Calculations on NaInS2 (space group I-42d) with r2SCAN yield a shear modulus of 10 GPa and a Young's modulus of 26 GPa. Calculations on monoclinic Ga2Se5 (space group C2/m, #12) with r²SCAN+rVV10 yield a shear modulus of 14 GPa and a Young's modulus of 35 GPa. Calculations on orthorhombic DyOsB2 (space group Pnma, #62) with r2SCAN yield a shear modulus of 137 GPa and a Young's modulus of 341 GPa. Calculations on orthorhombic Cs2Pt3Se4 (space group Fmmm, #69) with r2SCAN yield a shear modulus of 9 GPa and a Young's modulus of 24 GPa. With r²SCAN+rVV10, we obtain for Ca2Au3Pb2 (space group R-3m) a shear modulus of 24 GPa and a Young's modulus of 64 GPa. With r2SCAN, we obtain for ScMo2O6 (space group P21/c) a shear modulus of 109 GPa and a Young's modulus of 281 GPa. With LDA, we obtain for tetragonal ScB4 (space group P4/mbm, #127) a shear modulus of 106 GPa and a Young's modulus of 268 GPa. With r2SCAN, we obtain for LaInO (space group P4/nmm) a shear modulus of 15 GPa and a Young's modulus of 42 GPa.